First-principles data

At the DD-PBE0 level, missing oxygen atom in amorphous In-Ga-Zn oxide with In, Ga and Zn in the atomic ratio 1:3:2 (EF at CBM, ½O2 as reference state, 168-atom structure no. 3) (remark: a learned potential made the glass; not checked against measurements) shows a formation energy of the energetically most favourable site, charge +2 of 4.03 eV and a formation energy of the energetically most favourable site, charge 0 of 2.49 eV.
According to PBE0-D3(BJ)//ωB97X-D3(BJ), the gas-phase dissociative ionization e⁻ + Ru(cod)(CO) → Ru(CO) + cod⁺ + 2 e⁻ (cod: 1,5-cyclooctadiene) (remark: not checked against measurements) has a 0 K thermochemical limit for the reaction of 11.06 eV.
At the DD-PBE0 on HSE06 geometries level, a gallium-site vacancy (V_Ga) in monoclinic gallium oxide (charge -2, spin 1/2, on the Ga site with 4 O at a mean 1.84 Å, about Cs symmetry, nucleus: Ga with 6 O at 1.87 to 2.21 Å, part of the defect, 6.55 Å from the atom with the most spin) (remark: the state is in doubt; the isotropic part lacks core polarization) shows a Fermi contact term for ⁶⁹Ga of -0.57 MHz and an anisotropic part (A∥ − a_iso)/2 of the ⁶⁹Ga hyperfine interaction of 0.07 MHz.
At the PBEsol on rescaled r2SCAN geometries (VASP) level, C-site Sb at the (111) ISF in carbon [Fd-3m, No. 227] (charge state +1, relative to its bulk site) (remark: not checked against measurements) shows an E_site at d = 0.3 Å from the fault center (hexagonal layer) of -0.756 eV and an E_site at d = 1.8 Å from the fault center (hexagonal layer) of -0.381 eV.
According to HSE, a substitutional ruthenium impurity at the zinc site (Ru_Zn) in B4 zinc oxide (minimum-energy configuration at every charge state) (remark: not checked against measurements) has a formation energy change ΔE_form at the VBM for defect charge +1 and a -1.5% hydrostatic change in cell volume of 109 meV, a formation energy change ΔE_form at the VBM for defect charge +1 and a +1.5% hydrostatic change in cell volume of -106 meV, an E_form(ε_biax = -2%) − E_form(ε_biax = 0), (001) plane, q = +1, EF = EV of 172 meV, an E_form(ε_biax = +2%) − E_form(ε_biax = 0), (001) plane, q = +1, EF = EV of -195 meV, a formation energy at -1% strain under [100] uniaxial stress relative to the unstrained crystal, charge state +1, energetically most favourable orientation, Fermi level at the valence band maximum of 41 meV and a formation energy at +1% strain under [100] uniaxial stress relative to the unstrained crystal, charge state +1, energetically most favourable orientation, Fermi level at the valence band maximum of -12 meV.
At the transition-state theory on r2SCAN+rVV10 level, the reaction P-O + H2O → P-OH + H-O of one molecule with one P-O bond in borophosphosilicate glass with three B and two P to 14 Si (modelled as Si28B6P4O75) (at one 1.57 Å bond picked for a low transition state, with the attacked P bonded to 4 O, and the leaving O to 1 P and 1 Si at an angle of 128° to the bond) (remark: not checked against measurements; the glass is a bond-switching model; the highest of 2 saddles; the H passes by way of another atom; a higher saddle may lie on the way; no tunnelling or back reaction) shows a lg A at 25 °C (prefactor A in s⁻¹, incl. ZPVE contribution) of 13.4, a decadic logarithm of the rate coefficient in s⁻¹ for a molecule in the site neighbouring the bond at 400 °C of 2.5, a common logarithm of the rate per bond in s⁻¹ at sorption equilibrium with 1 bar of gas at 400 °C of -1.2, a lg A at 400 °C (prefactor A in s⁻¹, incl. ZPVE contribution) of 12.4, a decadic logarithm of the rate coefficient in s⁻¹ for a molecule in the site neighbouring the bond at 900 °C of 6.4 and a common logarithm of the rate per bond in s⁻¹ at sorption equilibrium with 1 bar of gas at 900 °C of 1.3.
According to r²SCAN, an O atom (bonded to 1 In and 3 Zn; 3.12 Å from the defect) at an O vacancy (charge 0; the missing O was bonded to 1 In and 3 Zn; nearest metals In at 1.7 Å, Zn at 1.8 Å, Zn at 1.9 Å, Zn at 2.3 Å and Zn at 3.4 Å) in amorphous indium zinc oxide with an atomic In:Zn ratio of 1:3 (remark: such values missed their lab check; a learned potential made the glass; the sign means little, as η is near 1) has a ¹⁷O quadrupole coupling C_Q (eQV_zz/h) of 1.56 MHz and an asymmetry ηQ of the quadrupole coupling tensor of 0.91.
According to RPBE, an ordered alloy formed by replacing 1 out of every 16 Ge atoms with Mg in germanium [Fd-3m, No. 227] (Ge15Mg (F-43m), uncharged cell, pure shear stress on (111) along [11-2], other stresses zero) has a τ_true(γ = 21%) of 3.52 GPa, a τ_true(γ = 24.5%) of 3.66 GPa, a τ_true(γ = 28%) of 3.60 GPa and a τ_true(γ = 31.5%) of 3.40 GPa.
At the harmonic transition-state theory on r2SCAN+rVV10//rev-vdW-DF2 level, N2(ads) → 2 N(ads) on Ru(0001) covered with 9.8 NH nm⁻² (1.02 nm² surface supercell) (remark: the same calculation in rev-vdW-DF2 missed its lab check on clean surfaces' barriers; the layer rearranges into a higher form than its reference, and a lower one may exist; the barrier may be too high, as the path starts above the reactants' lowest state) shows a log₁₀ of the forward rate constant kf (s⁻¹) at 200 °C of -14.8, a log₁₀ of the forward rate constant kf (s⁻¹) at 300 °C of -10.1 and a log₁₀ of the forward rate constant kf (s⁻¹) at 400 °C of -6.9.
According to rev-vdW-DF2, an ordered monolayer of the phosphonic acid C10H6F17O3P (R-PO(OH)2 → RPO3H* + ½ H2, R = 1H,1H,2H,2H-perfluorodecyl) on clean Ta(110) single-crystal surface (packing density 3.26 molecules/nm², 1 per supercell) (remark: this kind of calculation missed its lab check; such tilts were far too large) has a chain tilt with respect to the substrate normal of 32 °.
According to PBEsol ΔSCF on r2SCAN geometries, interstitial oxygen (O_i) in ZB gallium arsenide (charge -2, atom: O with 4 Ga at 2.06 Å, part of the defect) (remark: such values missed their lab check; one k-point can split like atoms by about 0.3 eV; less sure, as charge may have moved towards the hole) has a ΔEB(O 1s) relative to O_As (q = +1) of -2.12 eV.
According to ωB97M(2)//PBE0-D3(BJ), the gas-phase reaction GeMe3(NEtMe) → GeMe3 + NEtMe (remark: not checked against measurements) has a bond dissociation enthalpy, ΔH_298 of 321.9 kJ mol⁻¹.
According to r2SCAN+rVV10, a full inhibitor layer of butyl(dimethylamino)dimethylsilane (bound by SiMe2(nBu)(NMe2) → SiC8H20N* + ½ H2) on pristine TiN(100) (surface cell area 1.78 nm², 1.7 molecules nm⁻²) (remark: this layer may not form) has a work function φ of 2.64 eV.
At the HISS level, V_O defect in the interface region of a-HfO2 on a-InGaZn4O7 (6.7 Å into the amorphous InGaZn4O7 from interface 1, total charge 0, reaction: the O vacancy + H2 → 2 H on its cations) (remark: one path at one site in one model; not checked against measurements) shows a ΔE‡ (forward) of 1.48 eV, an activation energy of the reverse reaction of 0.79 eV and a reaction energy, ΔE of 0.69 eV.
At the PBE0-D3(BJ)//ωB97X-D3(BJ) level, gas-phase negative ion formation via e⁻ + POCl2 → POCl + Cl⁻ (remark: not checked against measurements) shows a 0 K thermochemical limit for the reaction of -1.65 eV.
According to GGA-PBEsol, t-HfO2:Al (P42/nmc) with 6.25% Al on the cation sublattice and 1.56% charge-compensating V_O on the O sublattice (film constrained in plane to the (111) net of the polar phase, biaxially strained by -3%, own lowest-energy orientation, alloy modeled by one Hf30Al2O63 SQS) (remark: the same calculation in r2SCAN+rVV10 missed its lab check; the tetragonal cell is distorted, and is tetragonal only on average) has an energy relative to the antipolar Pbca film of -37.1 meV per formula unit.